Computed values

Formula  Symmetry  Method  Volume [Å³ per atom]
Ta₁₀Ge₇  P3̄1m, #162  r2SCAN  16.5
RbZnP  P6̄m2, #187  r2SCAN+D3(BJ)  25.5
W₂Pt₂AgAu  Imma, #74  PBEsol  15.8
Y₄Ge₂N  I4/mmm, #139  SevenNet-0 (machine-learned potential)  22.8
LaScZrPt₂  F222, #22  PBEsol  22.5
Rb₅KAsBi  P3m1, #156  PBEsol  45.2
BaCa₃Pd  I4mm, #107  r2SCAN  39.9
Co₂Pd₃Ni  P1, #1  EAM (force field)  13.2